Calculations on Sc3SnO [Pm-3m] with DFT (LDA) yield a lowest zone-center optical phonon frequency (negative if imaginary) of 156.7 cm-1.